{"formula": "Al₂PtPdTi₂", "sg": "P-6m2", "xc": "r²SCAN", "3d-projected electron count per Ti site in the occupied bands": 2.8, "Ti 3d-band center vs. EF (occupied states) [eV]": -1.91, "4d-projected electron count per Pd site in the occupied bands": 9.3, "Pd 4d-band center vs. EF (occupied states) [eV]": -3.99, "5d-projected electron count per Pt site in the occupied bands": 8.9, "Pt 5d-band center vs. EF (occupied states) [eV]": -4.37}
{"formula": "AuRh₂Y₄", "sg": "R-3m", "xc": "r²SCAN", "4d-projected electron count per Y site in the occupied bands": 2.0, "Y 4d-band center vs. EF (occupied states) [eV]": -2.15, "4d-projected electron count per Rh site in the occupied bands": 8.4, "Rh 4d-band center vs. EF (occupied states) [eV]": -2.51, "5d-projected electron count per Au site in the occupied bands": 9.5, "Au 5d-band center vs. EF (occupied states) [eV]": -5.42}
{"formula": "OsFeTlO₆", "sg": "P312", "xc": "r²SCAN+U", "5d-projected electron count per Os site in the occupied bands": 5.0, "Os 5d-band center vs. EF (occupied states) [eV]": -5.38, "2p-projected electron count per O site in the occupied bands": 4.9, "O 2p-band center vs. EF (occupied states) [eV]": -4.04}
{"formula": "Th₆BCl₁₅", "sg": "Im-3m", "xc": "r²SCAN+rVV10", "3p-projected electron count per Cl site in the occupied bands": 5.3, "Cl 3p-band center vs. EF (occupied states) [eV]": -5.19}
{"formula": "Bi₂Ba₃Na₃As", "sg": "P-62m", "xc": "r²SCAN+rVV10", "5p-projected electron count per Ba site in the occupied bands": 6.0, "occupied Ba 5p band center relative to the valence band maximum [eV]": -13.60, "6s-projected electron count per Bi site in the occupied bands": 1.8, "occupied Bi 6s band center relative to the valence band maximum [eV]": -9.57, "6p-projected electron count per Bi site in the occupied bands": 4.9, "occupied Bi 6p band center relative to the valence band maximum [eV]": -1.05}
{"formula": "HfZr2Ir2In3", "sg": "Amm2", "xc": "r²SCAN", "5s-projected electron count per In site in the occupied bands": 1.1, "In 5s-band center vs. EF (occupied states) [eV]": -6.26, "5p-projected electron count per In site in the occupied bands": 2.3, "In 5p-band center vs. EF (occupied states) [eV]": -3.16}
{"formula": "PaAc₂NaSe₆", "sg": "R3", "xc": "r²SCAN+rVV10", "6d-projected electron count per Ac site in the occupied bands": 1.7, "5f-projected electron count per Ac site in the occupied bands": 0.4, "occupied Ac 5f band center relative to the valence band maximum [eV]": -2.24, "6d-projected electron count per Pa site in the occupied bands": 2.7, "5f-projected electron count per Pa site in the occupied bands": 1.7, "occupied Pa 5f band center relative to the valence band maximum [eV]": -0.69}
{"formula": "TaTiBiO₆", "sg": "P-31c", "xc": "r²SCAN", "5d-projected electron count per Ta site in the occupied bands": 2.3, "occupied Ta 5d band center relative to the valence band maximum [eV]": -4.82, "2p-projected electron count per O site in the occupied bands": 4.9, "occupied O 2p band center relative to the valence band maximum [eV]": -3.48}
{"formula": "SnAuSr", "sg": "Pnma", "xc": "r²SCAN", "5d-projected electron count per Au site in the occupied bands": 9.7, "Au 5d-band center vs. EF (occupied states) [eV]": -4.70, "5s-projected electron count per Sn site in the occupied bands": 1.6, "Sn 5s-band center vs. EF (occupied states) [eV]": -7.44, "5p-projected electron count per Sn site in the occupied bands": 3.5, "Sn 5p-band center vs. EF (occupied states) [eV]": -2.42}
{"formula": "K₉O₂Br₃F", "sg": "P-3m1", "xc": "r²SCAN+rVV10", "2p-projected electron count per F site in the occupied bands": 5.8, "F 2p-band center vs. EF (occupied states) [eV]": -7.16}
{"formula": "C₂₈H₁₂F₂I₂N₄S₁₂", "sg": "P-1", "xc": "r²SCAN+rVV10", "2p-projected electron count per C site in the occupied bands": 2.5, "C 2p-band center vs. EF (occupied states) [eV]": -6.24, "1s-projected electron count per H site in the occupied bands": 0.6, "H 1s-band center vs. EF (occupied states) [eV]": -6.87, "2p-projected electron count per N site in the occupied bands": 3.5, "N 2p-band center vs. EF (occupied states) [eV]": -4.67}
{"formula": "VAsO2", "sg": "C2/m", "xc": "r²SCAN+U", "3d-projected electron count per V site in the occupied bands": 3.1, "V 3d-band center vs. EF (occupied states) [eV]": -3.12, "4s-projected electron count per As site in the occupied bands": 1.8, "As 4s-band center vs. EF (occupied states) [eV]": -10.24, "4p-projected electron count per As site in the occupied bands": 2.4, "As 4p-band center vs. EF (occupied states) [eV]": -4.12}
{"formula": "Pt5AlSb", "sg": "P4/mmm", "xc": "r²SCAN", "5d-projected electron count per Pt site in the occupied bands": 9.0, "Pt 5d-band center vs. EF (occupied states) [eV]": -3.61, "3p-projected electron count per Al site in the occupied bands": 2.1, "Al 3p-band center vs. EF (occupied states) [eV]": -5.15, "5s-projected electron count per Sb site in the occupied bands": 1.6, "Sb 5s-band center vs. EF (occupied states) [eV]": -10.79}
{"formula": "Rh₃NiSr₄O₁₂", "sg": "Im-3m", "xc": "r²SCAN+U", "3d-projected electron count per Ni site in the occupied bands": 8.1, "Ni 3d-band center vs. EF (occupied states) [eV]": -3.60, "4d-projected electron count per Rh site in the occupied bands": 6.7, "Rh 4d-band center vs. EF (occupied states) [eV]": -4.62, "2p-projected electron count per O site in the occupied bands": 5.0, "O 2p-band center vs. EF (occupied states) [eV]": -3.38}
{"formula": "Hg₃PbF₈", "sg": "Pm-3m", "xc": "r²SCAN", "6s-projected electron count per Pb site in the occupied bands": 1.9, "occupied Pb 6s band center relative to the valence band maximum [eV]": -4.30, "6p-projected electron count per Pb site in the occupied bands": 0.7, "occupied Pb 6p band center relative to the valence band maximum [eV]": -3.58, "5d-projected electron count per Hg site in the occupied bands": 9.9, "occupied Hg 5d band center relative to the valence band maximum [eV]": -4.45}
{"formula": "CuAuTe2", "sg": "I-42d", "xc": "r²SCAN+rVV10", "3d-projected electron count per Cu site in the occupied bands": 9.7, "Cu 3d-band center vs. EF (occupied states) [eV]": -2.86, "5d-projected electron count per Au site in the occupied bands": 9.6, "Au 5d-band center vs. EF (occupied states) [eV]": -4.35, "5s-projected electron count per Te site in the occupied bands": 1.8, "Te 5s-band center vs. EF (occupied states) [eV]": -11.56}
{"formula": "GaSc₃B₄", "sg": "Pmmm", "xc": "r²SCAN", "3d-projected electron count per Sc site in the occupied bands": 1.9, "Sc 3d-band center vs. EF (occupied states) [eV]": -2.33, "4s-projected electron count per Ga site in the occupied bands": 1.1, "Ga 4s-band center vs. EF (occupied states) [eV]": -6.81, "4p-projected electron count per Ga site in the occupied bands": 2.3, "Ga 4p-band center vs. EF (occupied states) [eV]": -2.66}
{"formula": "Rh₂NdSi₂", "sg": "I4/mmm", "xc": "r²SCAN", "5d-projected electron count per Nd site in the occupied bands": 2.2, "Nd 5d-band center vs. EF (occupied states) [eV]": -2.85, "4d-projected electron count per Rh site in the occupied bands": 8.3, "Rh 4d-band center vs. EF (occupied states) [eV]": -3.39, "3p-projected electron count per Si site in the occupied bands": 2.7, "Si 3p-band center vs. EF (occupied states) [eV]": -3.81}
{"formula": "U₃ScO₁₀", "sg": "P-1", "xc": "r²SCAN+U", "3d-projected electron count per Sc site in the occupied bands": 1.1, "occupied Sc 3d band center relative to the valence band maximum [eV]": -3.70, "6d-projected electron count per U site in the occupied bands": 1.6, "occupied U 6d band center relative to the valence band maximum [eV]": -4.32, "5f-projected electron count per U site in the occupied bands": 2.5, "occupied U 5f band center relative to the valence band maximum [eV]": -2.73}
{"formula": "InGa14Sn", "sg": "Amm2", "xc": "r²SCAN", "4p-projected electron count per Ga site in the occupied bands": 1.9, "Ga 4p-band center vs. EF (occupied states) [eV]": -3.91, "5s-projected electron count per Sn site in the occupied bands": 1.4, "Sn 5s-band center vs. EF (occupied states) [eV]": -6.72, "5p-projected electron count per Sn site in the occupied bands": 2.2, "Sn 5p-band center vs. EF (occupied states) [eV]": -3.32}
{"formula": "AuAgSb₄", "sg": "P2₁/c", "xc": "r²SCAN+rVV10", "5p-projected electron count per Sb site in the occupied bands": 3.3, "Sb 5p-band center vs. EF (occupied states) [eV]": -3.13}
{"formula": "Am₅CeN₆", "sg": "C2/m", "xc": "r²SCAN", "5f-projected electron count per Am site in the occupied bands": 6.3, "Am 5f-band center vs. EF (occupied states) [eV]": -0.74, "2p-projected electron count per N site in the occupied bands": 3.8, "N 2p-band center vs. EF (occupied states) [eV]": -2.72}
{"formula": "MnLiCs₂O₄", "sg": "Cmc2₁", "xc": "r²SCAN+U", "5p-projected electron count per Cs site in the occupied bands": 5.9, "occupied Cs 5p band center relative to the valence band maximum [eV]": -7.79, "3d-projected electron count per Mn site in the occupied bands": 4.8, "occupied Mn 3d band center relative to the valence band maximum [eV]": -4.23, "2p-projected electron count per O site in the occupied bands": 5.0, "occupied O 2p band center relative to the valence band maximum [eV]": -2.76}
{"formula": "elpasolite GaKCs₂F₆", "xc": "r²SCAN", "4p-projected electron count per Ga site in the occupied bands": 0.6, "occupied Ga 4p band center relative to the valence band maximum [eV]": -2.45, "2p-projected electron count per F site in the occupied bands": 5.7, "occupied F 2p band center relative to the valence band maximum [eV]": -0.83}